| Compound | Space group | Functional | Remark | Longitudinal sound speed in the polycrystalline material [km s⁻¹] | Transverse wave speed c_T in a polycrystalline solid [km s⁻¹] | Debye temperature from elastic constants [K] |
|---|---|---|---|---|---|---|
| GaBAl₄N₆ | Cm | PET-OMAD-S (machine-learned potential) | - | 9.987 | 5.780 | 893.4 |
| BaLaAl₂O₆ | Fm3̄m | SevenNet-l3i5 (machine-learned potential) | - | 6.699 | 3.602 | 527.2 |
| RbScTeSe | P1 | DFT (PBEsol) | - | 3.725 | 2.151 | 229.4 |
| HfCo₃ | Pm3̄m | PET-OMat-S (machine-learned potential) | - | 4.570 | 2.228 | 319.4 |
| TiNiZnIn | F4̄3m | MACE-MPA-0 (machine-learned potential) | - | 4.787 | 2.374 | 320.0 |
| Mo₆IrAl | Pm3̄ | DFT (PBEsol) | - | 6.317 | 3.375 | 455.1 |
| SrMnIrAs2 | F222 | DFT (PBEsol) | - | 3.909 | 1.961 | 244.7 |
| Sr4Au4BiSb3 | P-43m | DFT (PBEsol) | - | 3.077 | 1.467 | 161.5 |
| Mg₂Sc₆NO | Fm3̄m | HSE06 hybrid DFT | - | 7.751 | 4.797 | 599.5 |
| Sc₄Se₄TeS | C2/m | DFT (PBEsol) | - | 4.519 | 2.680 | 306.3 |
| Ga2AlPSb2 | Imm2 | DFT (PBEsol) | - | 4.784 | 2.734 | 307.1 |
| CoCu₇ | Fm3̄m | HSE06 hybrid DFT | not the ground state; doubtful | 4.848 | 2.563 | 371.5 |